Computed values

1. beta-LiO5PV: HSE03 calculated Eg 2.6 eV
2. BiSb3SeTe5, freestanding sheet, uniaxial strain εyy = +4%, y in-plane and ⊥ shortest lattice vector: DFT (r2SCAN) effective mass of electrons 0.13 mₑ